| Crystal | System | Functional | Remark | Result |
|---|---|---|---|---|
| As dangling-bond centre with one As, one Ga and one In neighbour near the interface of Al2O3 and As-terminated In0.5Ga0.5As(001) | 1.4 Å into the In0.5Ga0.5As from interface 2, the lower As-terminated (001) face of In0.5Ga0.5As against Al2O3, total charge 0, reaction: among the atoms of As• + H2S, a step that forms As-S | r2SCAN+rVV10 | one path at one site in one model; a more direct path may be much lower; the start was held apart, and is no minimum; a doubtful saddle; no saddle lies above both ends; not checked against measurements | Ea (forward) 0.00 eV |
| regular C-C bond near the interface of SiO2 with the (0001) and (000-1) faces of 4H-SiC (model 4) | 1.1 Å into the 4H-SiC from interface 1, the Si face, (0001), of 4H-SiC against SiO2, total charge +1, reaction: among the atoms of C-H-C, a step that breaks C-H and forms C-C and O-H | HSE06 | one path at one site in one model; a more direct path may be much lower; not checked against measurements | Ea (forward) 1.25 eV |
| a Ge dangling bond (backed by two Si and one Ge) near the interface of SiO2 on relaxed Si0.5Ge0.5(001) | 1.4 Å into the Si0.5Ge0.5 from interface 1, total charge 0, reaction: Ge-H + H2O → Ge-OH + H2 | RPBE | one path at one site in one model; not checked against measurements | Ea (forward) 1.26 eV; barrier height for the reverse reaction 0.87 eV; reaction energy ΔEr (EFS − EIS) 0.39 eV |
| near-interface Ge dangling bond backed by three Ge, GeO2 on Ge(110) | 0.9 Å into the Ge from interface 1, total charge 0, reaction: Ge• + H2 → Ge-H + H | r2SCAN | one path at one site in one model; the released atom ends up bonded, not free; may include a change elsewhere in the stack; not checked against measurements | Ea (forward) 0.78 eV; barrier height for the reverse reaction 0.66 eV; reaction energy ΔEr (EFS − EIS) 0.12 eV |